1. MgPdUO6 (P312): DFT (r2SCAN) energy of formation -2.22 eV per atom
2. GeMoO5 (P2/c): r²SCAN+U+rVV10 energy of formation -1.81 eV per atom
3. Mo16Ga7B16 (Pmm2): revTPSS energy of formation -0.47 eV per atom
4. Ta2C (P-3m1, no. 164): DFT (r2SCAN) energy of formation -0.61 eV per atom [measured: Ta2C (hexagonal, P-3m1): formation enthalpy = -213.4 kJ/mol (298 K)]
5. cubic perovskite SrFeO3: r²SCAN+U energy of formation -2.24 eV per atom
6. La2IrI2 (P-3m1): DFT (r2SCAN) energy of formation -1.36 eV per atom
7. YRhO3 (Cmcm, no. 63): DFT (r2SCAN) energy of formation -2.41 eV per atom
8. Ba9Sn4O17 (I-4, no. 82): DFT (r2SCAN) energy of formation -2.61 eV per atom